Q: What does RPBE ΔSCF on r2SCAN+rVV10 geometries give for a surface Ni atom (bonded to 4 Si, and to Cl of the adsorbate; 0.1 Å above the adsorbate-free surface's top heavy atom) beside intact adsorbed Si2Cl6 on bare NiSi(010), in the setting Pnma, whose b is the shortest axis (coverage 0.89 per nm²) (remark: its lab check passed, but had no case like this; the thin slab distorts; the surface is metastable, as it has a lower form; its calibration, in a metal, may not carry over; at best metastable, as a reacted form is lower)?
A: The Fermi-referenced Ni 2p3/2 XPS binding energy calibrated to a single measured peak is 852.83 eV.

Q: What does PBEsol ΔSCF on r2SCAN+rVV10 geometries give for a surface Ni atom (bonded to 6 Al and 4 Ni, and to Se of the adsorbate; level with the adsorbate-free surface's top heavy atom) beside intact adsorbed H2Se on bare NiAl(110) (coverage 1.08 per nm²) (remark: its lab check passed, but had no case like this; at best metastable, as a reacted form is lower)?
A: The Fermi-referenced Ni 2p3/2 XPS binding energy calibrated to a single measured peak is 852.72 eV and the ΔEB(Ni 2p3/2) relative to the substrate line is -0.15 eV.